Experiment gives HfSe2 (P-3m1) a band gap of 1.13 eV. According to B3LYP, hafnium(IV) selenide (No. 62) has a calculated band gap of 1.33 eV. According to HSE06 hybrid DFT, TiMoZrHfO8 (No. 16) has a net moment of 0.17 μB/atom. According to BEEF-vdW, KNaPuCl6 (Cm) (+1% biaxial strain in the (001) plane) has a calculated band gap of 0.58 eV. At the r2SCAN meta-GGA level, Pt2CoMgB (No. 123) (in the MgCoNi2B lattice) shows an elastic constant C11 of 883.2 GPa, an elastic constant C12 of 307.4 GPa, an elastic constant C44 of 105.0 GPa, a largest spin moment on one atom of 0.000 μB, a Poisson's ratio (Hill average) of 0.331 and a longitudinal speed of sound in a polycrystal of 6.083 km/s.